{"formula": "Rb2K3NpO6", "sg": "C2/m", "xc": "r2SCAN", "m*_DOS (electrons) [mₑ]": 40, "NC (300 K) [per cm³]": 6.3e+21, "energy difference between the first and second conduction bands [eV]": 0.90, "hole mass [mₑ]": 8.5, "valence band DOS mass [mₑ]": 12, "NV (300 K) [per cm³]": 1.1e+21}
{"formula": "CsRb2H3", "sg": "P-3m1, No. 164", "xc": "r2SCAN+rVV10", "V/N [Å3/atom]": 27.8}
{"formula": "CaRh2Sn2", "sg": "I4/mmm, No. 139", "xc": "r2SCAN", "ρλ along the worst axis [×10⁻¹⁶ Ω m²]": 22.8}
{"formula": "K2NpPuS4", "sg": "P2/m, No. 10", "xc": "r2SCAN+rVV10", "net spin moment [μB per atom]": 1.12}
{"formula": "Sr2PtAl7", "sg": "P-4m2, No. 115", "xc": "r2SCAN", "Drude plasma frequency [eV]": 4.47, "root-mean-square Fermi velocity [×10⁵ m/s]": 7.06, "λ × ρ0 [×10⁻¹⁶ Ω m²]": 18.5, "smallest intraband plasma frequency [eV]": 2.74, "largest intraband plasma frequency [eV]": 5.12, "figure of merit ρλ along the optimal transport axis [×10⁻¹⁶ Ω m²]": 14.6}
{"formula": "NiPd2Zn5", "sg": "I4/mmm", "xc": "r2SCAN", "unscreened plasma energy of the conduction electrons [eV]": 7.14, "minimum unscreened plasma energy over polarizations [eV]": 6.64, "lowest plasmon energy ħω_pl [eV]": 12.57, "LSPR quality factor −ε′/ε″ (λ = 633 nm)": 0.53, "αs (opaque sample) [%]": 29, "daylight transmission at 10 nm thickness [%]": 33}
{"formula": "MgRh2", "sg": "Cm", "xc": "r2SCAN", "closest Mg–Rh contact distance [Å]": 2.62}
{"formula": "Mn2NiPtN", "sg": "P4/mmm, No. 123", "xc": "r2SCAN", "computed band gap [eV]": 0.00}
{"formula": "Rh2InAl", "sg": "P4/mmm, No. 123", "xc": "r2SCAN", "bulk modulus K [GPa]": 189}
{"formula": "Tl2ZrS3", "sg": "P21/m, No. 11", "xc": "r2SCAN with spin–orbit coupling", "energy separation of the spin-split valence bands [meV]": 0.00, "k-linear spin-splitting coefficient of the valence band [eV Å]": 0.00, "conduction-band spin splitting [meV]": 0.00, "conduction-band spin-splitting coefficient α [eV Å]": 0.00}
{"formula": "InSn2Se4", "sg": "I-42d, No. 122", "xc": "r2SCAN+rVV10", "average atomic basin volume of indium from Bader analysis [Å³]": 19.9, "average atomic basin volume of tin from Bader analysis [Å³]": 21.5, "average atomic basin volume of selenium from Bader analysis [Å³]": 33.2}
{"formula": "La3IrAg", "sg": "P-1", "xc": "r2SCAN", "computed band gap [eV]": 0.00}